Calculated properties

gas-phase dissociation ZnEtI⁺ → ZnEt + I⁺ by ωB97M-V//ωB97X-D3(BJ) (remark: not checked against measurements) -> reaction energy for dissociation at 0 K 4.58 eV